{"compound": "α-cristobalite SiO2(101) with 4.9 single silanols per nm²", "system": "reaction O-AlMe(OH)* + H2O → O-Al(OH)2* + CH4 (co-reactant's ligand exchange; following O-H* + AlMe3 → O-AlMe2* + CH4 and then O-AlMe2* + H2O → O-AlMe(OH)* + CH4; the grafted Al is bonded to one O and one OH of the surface), 1.63 nm² cell", "method": "HSE06-D3(BJ)//r²SCAN+rVV10 with a ωB97M-V cluster correction", "remark": "r2SCAN+rVV10 missed its lab check on barriers", "activation barrier (from the adsorbed state) [eV]": 1.52, "transition-state energy (relative to the separated reactants) [eV]": 0.47, "reverse barrier (from the adsorbed products) [eV]": 1.99}